Calculated properties

(101) surface of α-cristobalite SiO<sub>2</sub> with a single-silanol density of 4.9 nm⁻², surface O atom (bonded to H and Si, and to Hf of the adsorbate; 0.3 Å below the adsorbate-free surface's top heavy atom; one of 2 alike) beside intact adsorbed Hf(OMe)4, 0.61 nm⁻² coverage by PBEsol ΔSCF on r²SCAN+rVV10 geometries (remark: its lab check passed, but had no case like this) → O 1s core-electron binding energy (CEBE) from the adsorbate-free substrate's vacuum level on a scale anchored to one measured line 539.08 eV, O 1s binding energy shift relative to the substrate peak 1.13 eV
first intermediate in the aqueous cleavage of the Si-N bond of Si(NHSiH3)(OSiH3)(OH)-NHSiH3 (a cluster model of silicon oxynitride) by acid hydrolysis with H3O⁺, 3 further explicit waters, etchant at 1 mol/L, associative path; at this point: adduct by ωB97M-V/SMD//B3LYP-D4 → bond order (Wiberg) of the Si–N linkage to the departing fragment 0.43, partial charge on the central Si from IAO population analysis 1.80 e, leaving N atom charge (IAO) -0.93 e
a-InGaZnO (In:Ga:Zn = 2:1:1), Zn atom (bonded to 4 O at 1.90 to 2.08 Å), quenched structure 3, no defects by LAK on r²SCAN geometries (remark: such values missed their lab check; a learned potential made the glass) → ⁶⁷Zn NMR quadrupolar coupling parameter C_Q -24.6 MHz
2H-WS<sub>2</sub>, interstitial Na (Na<sub>i</sub>), Δμ<sub>i</sub> = 0 for all elements, relative to the elemental phases by hybrid DFT (HSE06) (remark: a lower state may be missing; not checked against measurements) → ΔH<sub>f</sub> (E<sub>F</sub> = E<sub>VBM</sub> + E<sub>g</sub>/2) 0.08 eV, most stable charge state with the Fermi level at midgap 1 e, ΔE<sub>f</sub>(q = +1) with the Fermi energy at the VBM -0.72 eV
monoclinic HfO<sub>2</sub> (space group #14), defect pair of substitutional Sr on the Hf site and interstitial H (Sr<sub>Hf</sub>–H<sub>i</sub>), N↑ − N↓ equivalent to 1 μB at q = -2 and 0 μB at q = -3 by DD-r²SCAN + one-dimensional multiphonon theory with HSE06 coupling (remark: one charge is never the lowest (negative U); the pair isn't bound at some charges; one vibration describes it poorly; depends on where the coupling is taken; such values missed their lab check badly, and real capture can be far faster) → direct NMP electron capture cross section, 300 K, charge state -2 4.6e-20 cm²
3R-MoS<sub>2</sub> (space group #160), substitutional Si on the S site (Si<sub>S</sub>), Wyckoff 3a site, 3-fold coordinated by Mo, mean neighbour distance 2.40 Å by r²SCAN+rVV10 with HSE06 band edges (remark: a lower state may be missing) → (2−/1−) defect level above the top of the valence band 1.11 eV, (2−/1−) defect level below the bottom of the conduction band 0.32 eV
Ca7Ni4Sn13 (space group P4/m), r2SCAN structure by r²SCAN + Boltzmann transport with a constant relaxation time (remark: this method missed its lab check on Hall coefficients for a constant mean free path; so anisotropic that a polycrystal's value can lie far from the mean) → low-field ordinary Hall constant at 295 K for a field applied along the a direction (positive if hole-like) 5.48 ×10⁻¹⁰ m³/C, low-field ordinary Hall coeff. (295 K, B ∥ c, n-type negative) 23.5 ×10⁻¹⁰ m³/C, ordinary ⟨R<sub>H</sub>⟩ (295 K, B → 0, orientation average) 11.5 ×10⁻¹⁰ m³/C
bcc Mo Σ19 (116)[1-10] symmetric tilt grain boundary containing N, best interstitial site found, one segregated atom per 0.61 nm² of boundary plane by DFT (r2SCAN) (remark: this method missed its lab check) → energy change on moving the solute from an interstitial site in bulk Mo to the segregation site -2.09 eV
the aqueous cleavage of the Si-O bond of Si(CH3)3-OSiH3 (a cluster model of a low-k organosilicate) by water (helped by ethylenediamine), 3 further explicit waters, etchant at 1 mol/L, associative path by LC-ωPBE-D3(BJ)/SMD//B3LYP-D4 (remark: this method missed its lab check) → effective activation Gibbs energy at 25 °C (maximum rise above the lowest preceding minimum, reactants included) 88.7 kJ mol⁻¹, decadic logarithm of the Eyring–Polanyi rate per bond in s⁻¹ at 25 °C with etchant at 1 mol dm⁻³ -2.7
a 4-atom Co cluster on bare θ-TaN(0001), ending in Ta, lowest heaped or upright form by DFT (PBEsol) → minimum intra-cluster Co-Co bond length 2.25 angstrom, min. distance to a surface tantalum atom 2.44 angstrom, total Bader charge of the cluster -1.38 e, net spin magnetisation of the cluster by Hirshfeld partitioning 4.9 μ_B, E<sub>adh</sub>, frozen free-cluster reference (positive = bound) 11.74 eV
aqueous [Co(C10H12N2O8)(H2O)]²⁻, capped trigonal prismatic, quartet, ligand bound by 2 amine N and 4 carboxyl O; ligand, in any protonation state: ethylenediaminetetraacetate by B3LYP-D4/C-PCM with no outer waters → smallest bond length r(Co–O) to a ligand carboxyl group 2.129 angstrom, max r(Co–O) for bound carboxyl O 2.260 angstrom, shortest bond length from Co to the ligand's amine N 2.264 Å, longest bond length from Co to the ligand's amine N 2.269 Å, Co–OH2 bond length 2.336 angstrom
gas-phase dissociative electron attachment e⁻ + AlEt → Al⁻ + C2H5 by B2GP-PLYP-D3(BJ)//ωB97X-D3(BJ) (remark: not checked against measurements) → E<sub>th</sub> (thermochemical, 0 K) 2.40 eV